First-principles data

HSE06 ΔSCF on r2SCAN geometries run on low-density a-InGaZnO4 model with ρ = 5.24 g·cm⁻³, Ga atom (neighbours O at 1.84, 1.85 and 1.95 Å; H at 1.57 Å; nearest metal Ga at 3.10 Å; 1.57 Å from the defect) at an O vacancy holding one H (charge +1; as H on metal; the missing O was bonded to 2 Ga and 1 Zn; nearest metals Ga at 1.9 Å, Zn at 2.7 Å, Ga at 3.1 Å, Zn at 3.2 Å and Ga at 3.3 Å) (remark: not checked against measurements; a learned potential made the glass; without the cell's charged background, about 0.2 eV higher per unit of positive charge) finished: Ga 2p XPS binding energy shift vs. the mean over Ga atoms in the defect-free film = -0.36 eV